MACE-MPA-0 (machine-learned potential) gives TaNbMo2Al12 in Pmmm (uniaxially strained by -2.4% along [100]) an energy relative to the unstrained cell of 3.392 meV/atom and a uniaxial stress, positive in tension of -2.952 GPa. GFN1-xTB (tight binding) predicts that Ti3HfCN3 in R3m ((0001)-plane biaxial strain: +2%, cell clamped out of plane) has an energy relative to the unstrained cell of 13.52 meV/atom and a mean in-plane stress, positive in tension of 9.004 GPa. DFT-PBEsol predicts that HfZrO4 in Pc (-0.8% (001) biaxial strain) has an energy relative to the unstrained cell of 1.816 meV/atom and a mean in-plane stress, positive in tension of -3.301 GPa. PET-OMat-S (machine-learned potential) predicts that HfZrTiN3 in C2/m (+0.5% (001) biaxial strain) has an energy relative to the unstrained cell of 0.699 meV/atom and a mean in-plane stress, positive in tension of 2.044 GPa. DFT-PBEsol predicts that AgYO2 in P6_3/mmc (-0.5% (11-20) biaxial strain) has an energy relative to the unstrained cell of 0.703 meV/atom and a mean in-plane stress, positive in tension of -1.241 GPa. PBE+D3(BJ) gives BeBr2 in Ibam (under uniaxial strain of +3% in the [001] direction, other dimensions fixed) an energy relative to the unstrained cell of 3.371 meV/atom and a uniaxial stress, positive in tension of 1.485 GPa. DFT-PBEsol predicts that Cs2FCl in R-3m (+1.2% (0001) biaxial strain) has an energy relative to the unstrained cell of 0.673 meV/atom and a mean in-plane stress, positive in tension of 0.286 GPa. DFT (LDA) gives WMoSe4 in P-6m2 (uniaxially strained by -0.75% along [0001]) an energy relative to the unstrained cell of 0.290 meV/atom and a uniaxial stress, positive in tension of -0.427 GPa. DFT-PBE gives Ba2ZrTiO6 in P4/mmm (-3% (001) biaxial strain) (remark: doubtful) an energy relative to the unstrained cell of 28.54 meV/atom. PET-MAD-S 1.6 (machine-learned potential) predicts that NbW2Mo2 in Fmmm (+1% biaxial strain in the (100) plane) has an energy relative to the unstrained cell of 3.358 meV/atom and a mean in-plane stress, positive in tension of 3.307 GPa. rigid-ion Morse (force field) gives MgSiO3 in R3c (-1.2% (0001) biaxial strain) an energy relative to the unstrained cell of 4.428 meV/atom and a mean in-plane stress, positive in tension of -6.761 GPa. MEAM (force field) gives MnFeNi6 in P4/mmm (-1% (001) biaxial strain) an energy relative to the unstrained cell of 1.786 meV/atom and a mean in-plane stress, positive in tension of -2.585 GPa. rVV10 gives TiMoS2Se2 in P3m1 (+4.5% (0001) biaxial strain) an energy relative to the unstrained cell of 46.15 meV/atom and a mean in-plane stress, positive in tension of 7.430 GPa. PET-MAD-S 1.6 (machine-learned potential) gives SiO2 in Ima2 (+0.8% biaxial strain in the (001) plane) an energy relative to the unstrained cell of 1.019 meV/atom and a mean in-plane stress, positive in tension of 1.090 GPa. EAM (force field) predicts that Ti2W5 in Fmmm (+1% uniaxial strain along [100]) has an energy relative to the unstrained cell of 1.441 meV/atom and a uniaxial stress, positive in tension of 2.817 GPa. EAM (force field) predicts that TiMoCo in Ima2 ((100)-plane biaxial strain: +2.4%, cell clamped out of plane) has an energy relative to the unstrained cell of 21.43 meV/atom and a mean in-plane stress, positive in tension of 9.175 GPa. PET-MAD-S 1.6 (machine-learned potential) gives Zn10SSe8Te in Cm (-2% biaxial strain in the (001) plane) an energy relative to the unstrained cell of 6.945 meV/atom and a mean in-plane stress, positive in tension of -2.463 GPa. PET-OMAD-S (machine-learned potential) gives a nanosheet of Sn4S5Se3 (-0.5% in-plane uniaxial strain perpendicular to the shortest lattice vector) an energy relative to the unstrained cell of 0.185 meV/atom and a uniaxial stress, positive in tension of -0.304 N/m. SevenNet-l3i5 (machine-learned potential) predicts that RuPd2Ni3Si3 in Amm2 (+3% biaxial strain in the (001) plane) has an energy relative to the unstrained cell of 14.40 meV/atom and a mean in-plane stress, positive in tension of 6.013 GPa. rigid-ion Morse (force field) gives ZnSiO3 in C2/m (uniaxially strained by +2% along [010]) (remark: doubtful: it relaxed to a cell whose proportions differ from the given one's by over 8%) an energy relative to the unstrained cell of 2.511 meV/atom and a uniaxial stress, positive in tension of 3.566 GPa. MACE-MPA-0 (machine-learned potential) gives CsRb3Se6 in Cm (-3% (001) biaxial strain) (remark: doubtful: it relaxed to a cell whose proportions differ from the given one's by over 8%) an energy relative to the unstrained cell of 4.240 meV/atom and a mean in-plane stress, positive in tension of -0.520 GPa. PET-OMAD-S (machine-learned potential) predicts that Ti2TaRu3 in Cmmm ([001]–[100] shear strain: +0.75%) has an energy relative to the unstrained cell of 0.256 meV/atom and a shear stress of 0.709 GPa. MACE-MPA-0 (machine-learned potential) gives YSc3AlN5 in Imm2 (-1.2% biaxial strain in the (010) plane) an energy relative to the unstrained cell of 4.513 meV/atom and a mean in-plane stress, positive in tension of -5.323 GPa. PET-OMAD-S (machine-learned potential) gives Si6C5Ge in Cm ((001)-plane biaxial strain: +1%, cell clamped out of plane) an energy relative to the unstrained cell of 3.368 meV/atom and a mean in-plane stress, positive in tension of 4.456 GPa. DFT (LDA) gives 1T-HfS2 in P-3m1 (-0.5% (0001) biaxial strain) an energy relative to the unstrained cell of 0.667 meV/atom and a mean in-plane stress, positive in tension of -0.910 GPa. SevenNet-l3i5 (machine-learned potential) gives Ni3Pb2S2 in R-3m ((0001)-plane biaxial strain: +3%, cell clamped out of plane) an energy relative to the unstrained cell of 12.86 meV/atom and a mean in-plane stress, positive in tension of 3.384 GPa. CHGNet 0.3.0 (machine-learned potential) predicts that TaGe2 in P6_222 (+1.5% (0001) biaxial strain) has an energy relative to the unstrained cell of 4.534 meV/atom and a mean in-plane stress, positive in tension of 2.714 GPa. PET-MAD-S 1.6+D3(BJ) (machine-learned potential) predicts that MgBrI in P3m1 (uniaxially strained by +0.8% along [11-20]) has an energy relative to the unstrained cell of 0.255 meV/atom and a uniaxial stress, positive in tension of 0.370 GPa. Stillinger-Weber (force field) predicts that Hg2SSe in P3m1 ((0001)-plane biaxial strain: +3%, cell clamped out of plane) has an energy relative to the unstrained cell of 19.46 meV/atom and a mean in-plane stress, positive in tension of 3.710 GPa. PET-OMat-S (machine-learned potential) predicts that Pd3AuSn2 in P-3m1 (uniaxially strained by -2% along [1-100]) has an energy relative to the unstrained cell of 1.623 meV/atom and a uniaxial stress, positive in tension of -1.474 GPa. vdW-DF2 gives PbSnSeTe in P4/mmm (-3% (001) biaxial strain) an energy relative to the unstrained cell of 21.17 meV/atom and a mean in-plane stress, positive in tension of -3.428 GPa. Tersoff (force field) predicts that Ge7Si3 in R3m (+1.5% biaxial strain in the (0001) plane) has an energy relative to the unstrained cell of 5.861 meV/atom and a mean in-plane stress, positive in tension of 2.785 GPa.